DFT results

| Formula | Space group | Case | Theory | Density of states within about 0.2 eV of the Fermi level [states/eV per atom] | Energy relative to the unstrained cell [meV/atom] | Mean in-plane stress, positive in tension [GPa] |
|---|---|---|---|---|---|---|
| orthorhombic NbWGeSi₃ | No. 38 | ε_biax = +3.6% in the (100) plane | GGA-PBE | 0.292 | 50.10 | 13.77 |